{"formula": "monoclinic hafnia", "sg": "P2_1/c, no. 14", "case": "nitrogen-for-oxygen substitution paired with a tin-for-hafnium substitution (NO–SnHf), charge +2, spin 1/2, on the O site with 3 Hf at a mean 2.08 Å, about C1 symmetry, nucleus: Hf with 6 O at 2.05 to 2.23 Å and 1 N at 2.24 Å, 2.24 Å from the atom with the most spin", "xc": "DFT-HSE06", "local spin population from Voronoi analysis [electrons]": -0.005, "p-orbital spin population in the atom's PAW sphere [electrons]": -0.001, "Nd↑ − Nd↓ in the atom's PAW sphere [electrons]": -0.006}